DFT results

formula & symmetry & functional & remark & ΔEf [eV/atom] \\
\hline
hexagonal Hf₂Fe₃Sn & P6₃/mmc, hexagonal & MS-B86bl & doubtful: it includes the strain energy of another functional's geometry & -0.33 \\
trigonal RaCa₂Sb₂ & P-3m1, trigonal & HSE06 hybrid DFT & - & -1.17 \\
hexagonal InSnSb & P6₃mc, hexagonal & DFT-LDA & doubtful: it includes the strain energy of another functional's geometry & 0.02 \\
monoclinic Sc₂IrNi₂Pt & C2/m, monoclinic & HSE06 hybrid DFT & - & -0.79 \\
MgHfZrZn & P4mm & r2SCAN meta-GGA & - & -0.10 \\
hexagonal Nb₂PtAl₃ & P6₃/mmc, hexagonal & BEEF-vdW & doubtful: it includes the strain energy of another functional's geometry & -0.68 \\
Sc4RhInGa2 & R-3m & DFT (PBEsol) & - & -0.66 \\
orthorhombic TiV₂C₂ & Immm, orthorhombic & optB86b-vdW & doubtful: it includes the strain energy of another functional's geometry & -0.71 \\
tetragonal Co₅PdCu₂O₂ & I4/mmm, tetragonal & r2SCAN-L & doubtful: it includes the strain energy of another functional's geometry & -0.05 \\
tetragonal SrCo₂GeP & I4mm, tetragonal & DFT (PBEsol) & - & -0.69 \\
orthorhombic Ni₂GeSi & Pmc2₁, orthorhombic & DFT (PBEsol) & - & -0.47 \\
orthorhombic FeGeOS & P2₁2₁2₁, orthorhombic & r2SCAN meta-GGA & doubtful: it includes the strain energy of another functional's geometry & -0.63 \\